At the BLYP level, Mg substituting for In in LaCuIn (space group P31m) (1 in 9) shows a density of states within about 0.4 eV of the Fermi energy of 0.715 states/eV per atom.